First-principles data

## rhombohedral FeScF6 (iron scandium fluoride) (R-3, #148)
r2SCAN with spin–orbit coupling results
orbital moment μ_L of Fe for spins parallel to the c axis: 0.010 Bohr magnetons
orbital magnetic moment of iron with spins along the a axis: 0.011 Bohr magnetons

## Zr2Ta3Fe (P63/mmc)
r2SCAN with spin–orbit coupling results
orbital moment μ_L of Zr for spins parallel to the c axis: -0.017 Bohr magnetons
orbital moment μ_L of Ta for spins parallel to the c axis: -0.019 Bohr magnetons
orbital moment μ_L of Fe for spins parallel to the c axis: 0.030 Bohr magnetons
orbital magnetic moment of zirconium with spins along the a axis: -0.028 Bohr magnetons
orbital magnetic moment of tantalum with spins along the a axis: -0.008 Bohr magnetons
orbital magnetic moment of iron with spins along the a axis: 0.036 Bohr magnetons

## tetragonal Ti-Fe-Rh compound Ti2FeRh (P4/mmm, #123)
r2SCAN with spin–orbit coupling results
orbital moment μ_L of Fe for spins parallel to the c axis: 0.026 Bohr magnetons
orbital magnetic moment of titanium with spins along the a axis: -0.011 Bohr magnetons
orbital magnetic moment of iron with spins along the a axis: 0.025 Bohr magnetons
orbital magnetic moment of rhodium with spins along the a axis: 0.012 Bohr magnetons

## tetragonal Ti-Co-Ga compound TiCo2Ga5 (I4/mmm, #139)
r2SCAN with spin–orbit coupling results
orbital moment μ_L of Co for spins parallel to the c axis: 0.009 Bohr magnetons
orbital magnetic moment of cobalt with spins along the a axis: 0.010 Bohr magnetons

## CrF2 (P21/c)
r2SCAN with spin–orbit coupling results
local orbital moment on Cr with [1 0 0.38] as the spin quantisation axis: -0.027 Bohr magnetons

## RbCrV2O7 (P2/c)
r2SCAN with spin–orbit coupling results
orbital moment μ_L of Cr for spins parallel to the c axis: -0.024 Bohr magnetons
orbital moment μ_L of V for spins parallel to the c axis: -0.001 Bohr magnetons
Cr orbital moment for magnetization along [401]: -0.024 Bohr magnetons
V orbital moment for magnetization along [401]: -0.002 Bohr magnetons

## MnPd15Sn4 (P4/mmm)
r2SCAN with spin–orbit coupling results
orbital moment μ_L of Mn for spins parallel to the c axis: 0.014 Bohr magnetons
orbital magnetic moment of manganese with spins along the a axis: 0.015 Bohr magnetons

## TaCoIrZn (F-43m)
r2SCAN with spin–orbit coupling results
orbital magnetic moment of iridium with spins along the b axis: 0.031 Bohr magnetons
orbital magnetic moment of iridium with spins along the a axis: 0.012 Bohr magnetons

## tetragonal CoMnTe2 (cobalt manganese telluride) (P-4m2, #115)
r2SCAN with spin–orbit coupling results
local orbital moment on Co with [0 1 −0.61] as the spin quantisation axis: 0.092 Bohr magnetons
local orbital moment on Mn with [0 1 −0.61] as the spin quantisation axis: 0.051 Bohr magnetons
local orbital moment on Te with [0 1 −0.61] as the spin quantisation axis: 0.007 Bohr magnetons
Mn orbital moment for magnetization along [032]: 0.043 Bohr magnetons
Te orbital moment for magnetization along [032]: 0.015 Bohr magnetons

## monoclinic TiTa2VC4 (titanium tantalum vanadium carbide) (P2/m, #10)
r2SCAN with spin–orbit coupling results
local orbital moment on V with [0.10 0 1] as the spin quantisation axis: 0.001 Bohr magnetons

## tetragonal Zr-Cr-Ni compound Zr2CrNi9 (P4/mmm, #123)
r2SCAN with spin–orbit coupling results
orbital moment μ_L of Cr for spins parallel to the c axis: 0.005 Bohr magnetons
orbital magnetic moment of chromium with spins along the a axis: 0.011 Bohr magnetons

## HfCoRu2C (P4/mmm)
r2SCAN with spin–orbit coupling results
orbital moment μ_L of Hf for spins parallel to the c axis: -0.010 Bohr magnetons
orbital moment μ_L of C for spins parallel to the c axis: 0.003 Bohr magnetons
orbital magnetic moment of cobalt with spins along the a axis: 0.020 Bohr magnetons
orbital magnetic moment of carbon with spins along the a axis: -0.001 Bohr magnetons

## orthorhombic Mn-Rh-Pt-Cu compound MnRhPtCu (Pmmm, #47)
r2SCAN with spin–orbit coupling results
orbital moment μ_L of Mn for spins parallel to the c axis: 0.030 Bohr magnetons
orbital magnetic moment of manganese with spins along the a axis: 0.027 Bohr magnetons

## trigonal MnSnVCl6 (manganese tin vanadium chloride) (P-31c, #163)
r2SCAN with spin–orbit coupling results
orbital moment μ_L of Mn for spins parallel to the c axis: 0.005 Bohr magnetons
Mn orbital moment for magnetization along [1 −1 0]: 0.005 Bohr magnetons

## tetragonal V-Mn-Ni compound V6MnNi (P4/mmm, #123)
r2SCAN with spin–orbit coupling results
orbital moment μ_L of Mn for spins parallel to the c axis: 0.004 Bohr magnetons
orbital moment μ_L of Ni for spins parallel to the c axis: 0.010 Bohr magnetons
orbital magnetic moment of manganese with spins along the a axis: 0.005 Bohr magnetons
orbital magnetic moment of nickel with spins along the a axis: 0.014 Bohr magnetons

## tetragonal ZrFeCoP2 (zirconium iron cobalt phosphide) (I-4m2, #119)
r2SCAN with spin–orbit coupling results
orbital moment μ_L of Fe for spins parallel to the c axis: 0.017 Bohr magnetons
orbital moment μ_L of Co for spins parallel to the c axis: 0.013 Bohr magnetons
orbital magnetic moment of iron with spins along the a axis: 0.020 Bohr magnetons
orbital magnetic moment of cobalt with spins along the a axis: 0.008 Bohr magnetons